Formula & Space group & Case & Functional & Remark & Result \\
\hline
L12 PtNi3 & Pm-3m & lattice fixed to that of PtCu3 & r²SCAN & - & average DOS within approximately ±0.2 eV of the Fermi level 1.235 states/eV per atom; mean Fermi speed 2.944 10⁵ m/s; degree of spin polarisation around E_F -74.40 %; maximum spin magnetic moment on a single atom 0.962 μ_B \\
dhcp Al & P63/mmc & - & GGA-PBEsol & doubtful & mean Fermi speed 13.02 10⁵ m/s \\